| Crystal | Case | Theory | Remark | Electron affinity [eV] |
|---|---|---|---|---|
| SnS2 | free-standing 2D crystal, uniaxially strained by +1.6% along a shortest lattice vector | PBEsol | - | 5.3 |
| AsSbSeTe2 | sheet | HSE06 | - | 4.0 |
| SnSSe | free-standing 2D crystal, +3% in-plane biaxial strain | PBEsol | - | 5.5 |
| Sb3InSe2Te4 | free-standing 2D crystal, -0.75% in-plane uniaxial strain perpendicular to the shortest lattice vector | LDA | doubtful | 4.8 |
| CrPCl | free-standing 2D crystal | r²SCAN | doubtful | 5.4 |
| TiSn2Se6 | sheet, +1.5% uniaxial strain along a shortest lattice vector | LAK | - | 5.6 |
| WSSe | sheet | r²SCAN | - | 3.7 |
| Sb4S3SeTe2 | free-standing 2D crystal, +2.4% in-plane uniaxial strain perpendicular to the shortest lattice vector | PBE+D3(BJ) | doubtful | 4.6 |
| Al2SeS | free-standing 2D crystal | PBEsol | doubtful | 4.0 |
| TeMoO6 | free-standing 2D crystal | PBEsol | doubtful | 7.9 |
| ZnHgCl4 | free-standing 2D crystal, +1.5% in-plane uniaxial strain perpendicular to the shortest lattice vector | PBE | - | 5.0 |
| CrOCl | sheet | r²SCAN | - | 4.8 |
| SnCdSSe | sheet, -1.6% biaxial strain in its plane | PBEsol | - | 3.8 |
| PbSe | free-standing 2D crystal, +0.5% in-plane uniaxial strain perpendicular to the shortest lattice vector | LDA | - | 3.5 |
| SiPS3 | free-standing 2D crystal | optB86b-vdW | - | 4.1 |
| SnHfS4 | free-standing 2D crystal | HSE06@PBE | - | 6.0 |
| SnNiO2Cl2 | free-standing 2D crystal, ε = +1.5% along the shortest lattice translation, zero transverse strain | HSEsol | doubtful | 4.2 |
| WSe2 | free-standing 2D crystal, cell parameters taken from WS2 | PBE | - | 3.5 |
| Bi4S3Te3 | free-standing 2D crystal | PBE+D4 | - | 4.9 |
| Sn2SSe | free-standing 2D crystal | r²SCAN | doubtful | 3.2 |
| InBiSe3 | free-standing 2D crystal, +3% in-plane biaxial strain | PBEsol | doubtful | 5.0 |
| Sb3BiSe2Te4 | sheet | PBEsol | - | 4.6 |
| SnSb2Se2Te2 | free-standing 2D crystal, uniaxially strained by +0.8% along a shortest lattice vector | LDA | doubtful | 4.7 |
| ScSbSeTe2 | free-standing 2D crystal | LDA | doubtful | 4.7 |
| PbO | free-standing 2D crystal, +0.5% in-plane biaxial strain | HSE06 | - | 1.8 |
| W2Se3S | sheet, +2% biaxial strain in its plane | r²SCAN+rVV10 | doubtful | 4.2 |
| Pb3CaI8 | free-standing 2D crystal, +3% in-plane biaxial strain | RPBE | - | 3.9 |
| WTe2 | sheet | LDA | - | 3.7 |
| GeO | free-standing 2D crystal | PBEsol | - | 3.5 |
| SnBi2Te4 | sheet | PBEsol | - | 4.4 |
| La2GeBr2 | sheet, +1.6% biaxial strain in its plane | TPSS | - | 4.2 |
| CdF2 | free-standing 2D crystal, +3% in-plane biaxial strain | LDA | - | 5.0 |